DFT results

Ac2Ru2Sn4H [Pm], no spin | r2SCAN meta-GGA | density 8.65 g/cm³ | cohesive energy 4.31 eV/atom | states at Fermi level 0.415 per eV per atom
NiP [Cmc2₁] | r2SCAN meta-GGA | net magnetic moment 0.00 μB per atom
H2O on a Ge–Si dimer of Si(100) | PySCF (PBE-D3) | binding energy of the intact molecule 0.415 eV | barrier to moving the hydrogen 0.321 eV | binding energy of the split molecule 1.81 eV | energy released on splitting 1.39 eV
YZnGa (10-12) surface [P6₃/mmc] | r2SCAN+rVV10 | work function 3.55 eV